DFT results

formula  system  theory  average effective coordination number of Lu  average first-shell bond length of Lu [Å]  average effective coordination number of Hf  average first-shell bond length of Hf [Å]  average effective coordination number of Ta  average first-shell bond length of Ta [Å]
HfO<sub>2</sub> in the tetragonal P42/nmc phase with 3.12% lutetium and 3.12% tantalum substitution on the cation sublattice  σ = 0, single SQS configuration, Hf<sub>30</sub>LuTaO<sub>64</sub>  r2SCAN+rVV10  7.4  2.261  6.6  2.135  5.1  1.968